Computed values

Within r2SCAN, bromine trapped by the nitrogen vacancy in Ti2N (space group P42/mnm, #136) (Br adjacent to 6 Ti) is found to have a closest Br-Ti contact of 2.29 Å and a d(Br–V_N) with the vacancy at the nearest ideal N site of 0.00 Å.